Calculated properties

Calculations on the etch step F2(g) → 2 F (each on 1 Si) (F2 breaking its F-F bond) on adsorbate-free Si(100)-p(2×2) with tilted Si–Si dimers (simulation box with 1.18 nm² in-plane area) with r2SCAN+rVV10 (remark: not checked against measurements) yield a ΔE_rxn from isolated reactants to product of -9.66 eV. With r2SCAN+rVV10//rev-vdW-DF2, we obtain for the reaction Rh(CH3)Cl2* → RhCl2* + CH3* on Rh(111) (remark: this method puts whole depositions too far uphill; the slab's lower magnetic state isn't used) a ΔE_rxn (species adsorbed separately) of -0.23 eV. With rev-vdW-DF2, we obtain for the reaction CHNC(CH3)NC* + O* → CNC(CH3)NC* + OH* on the Co(0001) surface (remark: not checked against measurements) a ΔE_rxn (species adsorbed separately) of -0.24 eV. With HSE06-D3(BJ)//r2SCAN+rVV10, we obtain for the reaction O-[C3H9Si]* + Hf(MeCp)2Me2 → O-Hf(MeCp)2Me* + [C3H9Si]Me (Hf(MeCp)2Me2 = dimethylbis(methylcyclopentadienyl)hafnium) at a full inhibitor layer of (dimethylamino)trimethylsilane (bound by SiMe3(NMe2) + H* → SiC3H9* + C2H7N; 2.8 per nm²) on non-crystalline SiO2 with 4.1 surface OH groups per square nanometer (1.45 nm² of surface per supercell) (remark: not checked against measurements; one patch of a glass that a learned potential made; the slab has a lower form) a reaction energy with the products still adsorbed, referenced to the separated reactants of -0.13 eV and a reaction energy from the separated reactants to the separated products of -0.73 eV. Calculations on the reaction O-H* + AsH3 → O-AsH2* + H2 on amorphous Al2O3 with 7.2 OH per nm² (1.11 nm² cell) with rev-vdW-DF2//r2SCAN+rVV10 (remark: not checked against measurements; a product has no bond to the surface, and might desorb; includes a surface proton's move; one patch of a glass that a learned potential made; the slab has a lower form) yield a reaction energy with the products still adsorbed, referenced to the separated reactants of 0.32 eV, a reaction energy from the separated reactants to the separated products of 0.43 eV, a ΔE_rxn (separated reactants → separated products, surface annealed) of 0.07 eV and a by-product desorption energy of 0.12 eV. With ωB97M-V//r2SCAN+rVV10, we obtain for the reaction CH3* + H* → CH4(g) (recombinative desorption) at two neighbouring atoms of a step's edge (C-CH3 and C-H) on otherwise H-passivated 4H-SiC(0001) surface with bilayer-high steps (slab model with a 2.62 nm² lateral cell) (remark: not checked against measurements; its electronic state is in doubt) an energy of reaction to the adsorbed products (desorption not included) of 3.29 eV and a product desorption energy of 0.17 eV. Calculations on the reaction Hf(NMe2)4 → Hf(NMe2)3* + NMe2* (Hf(NMe2)4 = tetrakis(dimethylamido)hafnium) at a full inhibitor layer of butanethiol (bound by BuSH → C4H9S* + ½ H2; 5.4 per nm²), less one molecule per cell, on bare Pt(111) (1.67 nm² cell) with r2SCAN+rVV10 (remark: not checked against measurements; a surface atom is drawn up, over an unknown barrier; the inhibitors move aside, over an unknown barrier) yield a reaction energy with the products still adsorbed, referenced to the separated reactants of 1.32 eV. With rev-vdW-DF2, we obtain for the reaction SiH2OC(CH3)(CHC(CH3)(O))* → SiHOC(CH3)(CHC(CH3)(O))* + H* on Ni/Si-terminated NiSi(111) (remark: not checked against measurements) a ΔE_rxn (species adsorbed separately) of -0.32 eV. Calculations on the reaction acac* → CH3C(CH)O* + CH3CO* on Al-terminated RuAl(100) (acac: acetylacetonate) with RPBE//rev-vdW-DF2 (remark: not checked against measurements) yield a ΔE_rxn (species adsorbed separately) of 0.00 eV. With optB88-vdW//rev-vdW-DF2, we obtain for the reaction Mo(C6H6)(NH3)* → Mo(C6H6)(NH2)* + H* on Mo/N-terminated β-Mo2N(001) (remark: this method puts whole depositions too far uphill; close to its periodic image, so may depend on the cell's size) a ΔE_rxn (species adsorbed separately) of -0.61 eV. Calculations on CH4* dissociation to CH3* + H* on Si-terminated PtSi(011) (cell axes ordered b < a < c) with r2SCAN+rVV10//rev-vdW-DF2 (remark: not checked against measurements) yield a ΔE_rxn (species adsorbed separately) of -1.39 eV. With r2SCAN+rVV10//rev-vdW-DF2, we obtain for the reaction H2* → 2 H* on Ir(111) precovered with 7.8 F per nm² (1.03 nm² cell) (remark: not checked against measurements; an adsorbed state may be short-lived) a ΔE_rxn (species adsorbed separately) of -0.18 eV. With r2SCAN+rVV10//rev-vdW-DF2, we obtain for *SiHN(C(CH3)(NCH3))(CH3) → *SiN(C(CH3)(NCH3))(CH3) + *H over Ni(111) (remark: not checked against measurements) a ΔE_rxn (species adsorbed separately) of -0.19 eV. With optB88-vdW//rev-vdW-DF2, we obtain for *CH3O → *HCHO + *H on the Al/Rh-terminated RhAl(110) facet (remark: not checked against measurements) a ΔE_rxn (species adsorbed separately) of 0.46 eV. With rev-vdW-DF2, we obtain for CHNH(a) → CH(a) + NH(a) on the ruthenium (10-15) surface (remark: not checked against measurements) a ΔE_rxn (species adsorbed separately) of -0.57 eV. Calculations on MoO(OH)F2(a) → MoO2F2(a) + H(a) on the Mo(110) facet with r2SCAN+rVV10//rev-vdW-DF2 (remark: this method puts whole depositions too far uphill) yield a ΔE_rxn (species adsorbed separately) of -1.05 eV.